Calculated properties

Task: estimate the PBE+D3 result for Li2N2S3O3 in C2 (-1% uniaxial strain along [100]).
Answer: theoretical bandgap 0.29 eV

Q: What does HSE06@PBE give for Ga3Al3P2As4 in P3m1 (+3.38% shear strain between [1-100] and [0001])?
A: The theoretical bandgap is 1.72 eV.

Q: What does PBE give for HfNbZrTiO8 in I-4 (+1.2% biaxial strain in the (001) plane)?
A: The theoretical bandgap is 0.00 eV.

Task: estimate the HSE06 result for the lanthanum lutetium scandium oxide La₄LuSc₃O₁₂ in P1̄ (uniaxial strain ε = +1% along [001]).
Answer: theoretical bandgap 5.87 eV

Task: estimate the HSE06 result for Al₂GeO₆Sr in P4/mmm (P = 2 GPa).
Answer: theoretical bandgap 0.00 eV

Q: What does GW (G0W0 from PBEsol) give for AlAs₂Ga₂Sb in Pm?
A: The theoretical bandgap is 0.88 eV.

Q: What does LDA give for Co4NiGe in P-6m2 (at 7.5 GPa)?
A: The theoretical bandgap is 0.00 eV.

Q: What does HSE06 give for SrCaPI in Pmm2 (at 1.5 GPa)?
A: The theoretical bandgap is 1.54 eV.